First-principles data

gaseous PtBr, name: platinum monobromide
functional: ωB97X-D3(BJ)
Pt-Br distance: 2.338 Å